First-principles data

compound  space group  case  functional  theoretical E<sub>g</sub>^dir [eV]
AlB<sub>5</sub>N<sub>4</sub>P<sub>2</sub>  R3  -  rSCAN  2.933
AsGePSnZn  P1  +2% biaxial strain in the (001) plane, other dimensions held  HSE06  0.623
C<sub>14</sub>H<sub>14</sub>N<sub>4</sub>O<sub>6</sub>  P-1  -  SOGGA  1.891
Li<sub>2</sub>PbS<sub>2</sub>Se<sub>2</sub>Sn  P2  +0.75% biaxial strain in the (001) plane  TASK  3.094